According to PBEsol ΔSCF on r²SCAN+rVV10 geometries, a C atom (bonded to 3 H and N; one of 4 alike) of intact adsorbed Hf(NEtMe)4 on clean, distorted cubic TaN(100) surface (surface concentration Γ = 0.65 nm⁻²) (remark: not checked against measurements; the thin slab distorts; the surface is metastable, as it has a lower form; the slab is probably too thin, so it may be 0.4 eV off; the hole is probably overscreened in this small cell) has a core-level C 1s binding-energy shift (relative to C bonded to 3 H and N in gaseous Hf(NEtMe)4, a mean over 4 such atoms, after adding the adsorbate-free surface's work function) of -1.22 eV.
At the PBEsol level, B diffusion along the Σ7 (321)[-111] symmetric tilt grain boundary in bcc Mo (remark: the same calculation in r2SCAN missed its lab check) shows a barrier to interstitial diffusion of B along [-111] of 0.78 eV and a barrier to interstitial diffusion of B along [1-45] of 3.48 eV.
According to PBEsol, the band of the bend of CH bonded to two C (the 6th highest in wavenumber of 9 such; one mode per cell) at the reacting site after the step Si-H* + SiPh(OMe)3 → Si-SiPh(OMe)2* + MeOH on Si(100)-(2×1), with one H on each dimer atom (1.2 nm² cell) (remark: not checked against measurements; the product may have lower forms; rough, from few k-points) has an infrared band strength per cell, summed over the two in-plane axes of 0.0 km/mol.
At the r²SCAN level, P42/nmc HfO2 with S replacing 6.25% of the anions (unstrained Hf32O60S4 supercell) (remark: not checked against measurements; the tetragonal cell is distorted, and is tetragonal only on average) shows an average high-frequency dielectric constant ε∞ of 4.97.
At the r²SCAN+rVV10 level, a gain peak (mostly the symmetric C-H stretch of CH2 bonded to two C) in the infrared difference spectrum (after less before, reacting groups only, field normal to the surface, 20 cm-1 line width) of the step O-H* + Si(nPr)Cl3 → O-Si(nPr)Cl2* + HCl on hydroxylated (-111) face of monoclinic-phase HfO2 with singly coordinated OH at 2.3 nm⁻² and bridging OH at 2.3 nm⁻² (simulation cell of 1.3 nm²) (remark: not checked against measurements; the product may have lower forms) shows a ΔIIR gained per cell (equal-height single line) of 37 km/mol.
At the PBEsol on HSE06 geometries level, an O interstitial neighboring an O interstitial in A-La2O3 (charge -1, spin 1/2, about C1 symmetry, nucleus: O with 1 O at 1.44 Å and 4 La at 2.47 to 3.11 Å, part of the defect, 4.31 Å from the atom with the most spin) (remark: this charge is never the stable one) shows an isotropic ¹⁷O hyperfine constant A_iso of -1.07 MHz, an anisotropic ¹⁷O hyperfine coupling constant b (A∥ = a + 2b) of 0.52 MHz, an oxygen-17 quadrupole coupling constant (QCC) of -16.8 MHz and an atomic spin population (Voronoi partitioning) of 0.005 electrons.
According to LDA on r²SCAN+rVV10 geometries, a ferroelectric Pca2_1 ZrO2(001) film sandwiched between W(110) electrodes under short-circuit conditions (8 cation planes thick, bcc W strained to fit the film, abrupt single-domain model, polarization counted from cubic fluorite, with 1/2 F added for each outermost cation at its top interface, polarized away from the top interface) (remark: not checked against measurements) has a top-interface CBO shift from the stoichiometric-interface value of -0.25 eV.
According to HSE06 ΔSCF on r²SCAN geometries, an O atom (of a hydroxyl; neighbours In at 2.17 Å (which has 5 O), Zn at 2.25 Å (5 O), In at 2.37 Å (5 O); H at 0.973 Å; 0.97 Å from the defect) at an O vacancy holding two H (charge +2; as one H on metal and a hydroxyl; the missing O was bonded to 1 In and 2 Zn; nearest metals Zn at 1.9 Å, Zn at 2.0 Å, In at 2.2 Å, Zn at 2.7 Å and Zn at 3.1 Å) in amorphous In-Ga-Zn-O (In:Ga:Zn = 5:1:6) (remark: a learned potential made the glass; without the cell's charged background, about 0.2 eV higher per unit of positive charge) has an O 1s core-level binding energy shift relative to the O average in the defect-free film of 1.34 eV.